Simulation summary

At the HSE12s+SOC level, LaPdGeC [P4/nmm] shows a density of states within about 0.2 eV of the Fermi energy of 0.299 states/eV per atom.
According to DFT-HSE06, Zr2NbMoN4 [Pmm2, #25] has a volume of 10.9 Å³ per atom.
According to DFT-PBEsol, PtAu2 [I4/mmm] has an electron-phonon resistivity at 300 K of 3.2 μΩ·cm.
According to DFT-HSE06, YAlN2 [P3m1, #156] (-3% uniaxial strain parallel to [1-100]) has a calculated electronic band gap of 2.84 eV.
At the HISS level, InGe2Sb [I-42d, #122] shows a volume of 28.5 Å³ per atom.
At the DFT-PBEsol level, La4O [Pm-3m, #221] ((110) biaxial strain, ε = -0.8%) shows a volume of 26.2 Å³ per atom.
In the lab, LaScO3 (Pnma) shows a static permittivity of 30 (298 K). At the DFT-r2SCAN level, LaScO3 [R-3, #148] shows a low-frequency dielectric constant of 22.4.
According to Stillinger-Weber (force field), zinc-blende CdS [F-43m] (+4.5% shear strain between [001] and [110]) has a total energy per atom referenced to zero strain of 7.305 meV per atom and a shear stress of 2.092 GPa.
At the PBEsol+DMFT level, VS2 [P4_2/mnm, #136] shows a largest long-lived d-shell local moment in the paramagnetic state of 0.446 μ_B, an instantaneous d-shell moment (maximum over sites) of 1.852 μ_B and a QP mass enhancement of 1.397.
At the DFT-PBEsol level, BaSr3Ni4Si4 [I4mm, #107] shows a density of states within about 0.4 eV of the Fermi energy of 0.691 states/eV per atom.
According to DFT (LDA), FeSi2 [P4/mmm] (-2% uniaxial strain along [001]) (remark: without LO-TO splitting) has an ω_max(Γ) of 598 cm-1.
According to SevenNet-0 (machine-learned potential), Rh2NiZn4 [I4/mmm, #139] has a polycrystalline shear modulus in the Voigt-Reuss-Hill approximation of 37.86 GPa, a polycrystalline Young's modulus (Hill) of 103.7 GPa, a stiffness matrix element C11 of 145.3 GPa, a stiffness matrix element C12 of 115.4 GPa, a stiffness matrix element C13 of 125.7 GPa and a stiffness matrix element C33 of 179.8 GPa.